Simulation summary

Crystal & Space group & System & Theory & Remark & Result \\
\hline
β-Si$_3$N$_4$(0001) terminated with 6.0 NH$_2$ and 6.0 NH groups per nm² & - & reaction N-AlMe(OiPr)* + N2H4 → N-Al(OiPr)(NHNH2)* + CH4 (co-reactant's ligand exchange; following N-H* + AlMe2(OiPr) → N-AlMe(OiPr)* + CH4; the grafted Al is bonded to one N and two NH2 of the surface), periodic cell with a 1.50 nm² cross section & HSE06-D3(BJ)//r2SCAN+rVV10 & r2SCAN+rVV10 missed its lab check on barriers; a lower path may exist & activation barrier (largest energy increase from a minimum to a saddle) 1.30 eV; E(TS) − E(separated reactants) 0.76 eV; E$_a$,rev from an intermediate 2.01 eV \\
*AlH(CH$_3$)$_2$F → *Al(CH$_3$)$_2$F + *H on the Al/Ru-terminated RuAl(110) facet & - & - & rev-vdW-DF2 & this method missed its lab check; the saddle has no imaginary mode on a rigid slab; the saddle is mainly another motion than the bond's breaking & reaction barrier measured from the adsorbed reactant 0.00 eV \\
amorphous mixed oxide of indium, gallium and zinc in the atomic proportions 1:1:2 & - & O atom (bonded to 2 In and 2 Zn; 2.50 Å from the defect) at an O vacancy holding one H (charge -1; as H on metal; the missing O was bonded to 2 In and 2 Zn; nearest metals Zn at 1.7 Å, Zn at 2.0 Å, In at 2.1 Å, In at 2.1 Å and In at 3.1 Å) & r2SCAN & such values missed their lab check; a learned potential made the glass; it may ionize in a larger cell; metals trap two of the electrons, and in HSE06 such forms are almost never as stable as charge +1 & ¹⁷O quadrupole coupling C_Q (eQV_zz/h) -1.98 MHz; EFG asymmetry parameter η 0.79 \\
Pt on S's site in free-standing monolayer 1T-HfS2 & - & - & HSE06 & such sites, shapes and spins missed their lab check & total spin magnetisation (q = +2) 0.0 μ_B; minimum Pt–S distance for defect charge +2 2.40 Å; Bader charge of Pt for the defect in charge state +2 -0.39 e; total spin magnetisation (q = 0) 0.0 μ_B; minimum Pt–Hf distance for defect charge 0 2.64 Å; Bader charge of Pt for the defect in charge state 0 -0.97 e \\
adsorbed AlI$_4$ → adsorbed AlI$_3$ + adsorbed I on θ-CuAl$_2$(101) with Al/Cu termination & - & - & harmonic transition-state theory on RPBE//rev-vdW-DF2 & - & log10 of the forward rate constant in s⁻¹ at 200 °C 8.9; log10 of the forward rate constant in s⁻¹ at 300 °C 9.6; log10 of the forward rate constant in s⁻¹ at 400 °C 10.0; log10 of the reverse rate constant in s⁻¹ at 300 °C, per site at unit coverages 1.8 \\
Ir(111) (clean) & - & band of the skeletal bend at CH bonded to two C and Ru (the higher in wavenumber of 2 such; one mode per cell) at the reacting site after the step Ru(EtCp)2 → C14H17Ru* + H* (Ru(EtCp)2 dissociates at a C-H bond of an ethyl's CH3), lateral cell size 1.0 nm² & r2SCAN+rVV10 & such values missed their lab check in r2SCAN+rVV10; the product may have lower forms & harmonic frequency 910 cm-1 \\
BN & F-43m & B on N's site, net spin 0 μB at charge +4 and 1 μB at charge +3 & HISS & one charge is never the lowest (negative U); an unsure charge correction; such values missed their lab check & Franck–Condon relaxation energy in charge state +4 after a vertical transition from charge state +3 1.89 eV; S (q = +4, from the q = +3 geometry) 23; effective vibrational energy ħΩ of the charge +4 state along the +4/+3 configuration coordinate 77 meV; Franck–Condon relaxation energy in charge state +3 after a vertical transition from charge state +4 1.83 eV; S (q = +3, from the q = +4 geometry) 22; effective vibrational energy ħΩ of the charge +3 state along the +4/+3 configuration coordinate 79 meV \\
amorphous In-Zn oxide (In:Zn = 1:1) & - & In atom (bonded to 6 O; 3.49 Å from the defect) at an O vacancy with one H 2.0 Å away (charge -1; as H on metal; the missing O was bonded to 3 In and 1 Zn; the metals nearest to the vacant site are Zn at 1.5 Å, In at 2.0 Å, In at 2.3 Å, In at 2.8 Å and In at 3.0 Å) & HSE06 on r2SCAN geometries & such values missed their lab check, which had only other elements; a learned potential made the glass; it may ionize in a larger cell; metals trap two of the electrons, and in HSE06 such forms are almost never as stable as charge +1 & C_Q (e²qQ/h) of ¹¹⁵In 145 MHz \\